ordered W0.5Mo0.5O3 in Amm2, F-for-O substitution, Wyckoff position 4d (0, 0.25, 0.8), growth conditions most favorable for the defect by r2SCAN with HSE06 band edges (remark: further charges may be stable) -> formation energy with the Fermi level at midgap -0.96 eV
zinc-blende GaAs in F-43m, S on As's site next to Te on As's site by HSE -> binding energy of the complex ((S_As–Te_As)^{2+} from S_As^{+} + Te_As^{+}, energy cost of separating the pair) -0.27 eV
cadmium tetraphosphide in P2_1/c, Cd vacancy defect, in the growth limit that most favours this defect by r2SCAN with HSE06 band edges (remark: further charges may be stable) -> formation energy with the Fermi level at midgap 0.52 eV
Hf2RhIrAs2 in Pm, As vacancy defect, 1b site (0.62, 0.5, 0.38), under growth conditions most favorable to the defect by r2SCAN with HSE06 band edges -> defect formation energy of the +1 charge state for EF at the valence band edge 3.25 eV, defect formation energy of the 0 charge state for EF at the valence band edge 3.70 eV, defect formation energy of the -1 charge state for EF at the valence band edge 4.40 eV
titanium oxybromide (001) surface in Pmmn, outermost layer Br, subsurface Ti, from the bulk band edges by HSE -> IP 6.35 eV
K3AlAs2 in P-1, vanadium-for-Al substitution, Wyckoff position 2i (0.17, 0.11, 0.51) by r2SCAN+rVV10 with HSE06 band edges -> unpaired electron number in the q = +2 state 0.00, unpaired electron number in the q = +1 state 1, unpaired electron number in the q = 0 state 2
silicon dioxide (110) surface in I-43m, outermost layer half a layer of O, subsurface 2 Si, from the bulk band edges by HSE -> electron affinity (EA) 4.20 eV; vs lab value: SiO2 (amorphous): electron affinity = 0.9 eV (300 K, approximate)
tungsten telluride in Pmn2_1 by r2SCAN+rVV10 -> exfoliation energy per unit area 20.8 meV/Å^2, exfoliation energy per atom 76 meV per atom, N(EF) of the monolayer 0.13 per eV per atom, valence–conduction band overlap in the monolayer 0.06 eV, monolayer work function 4.63 eV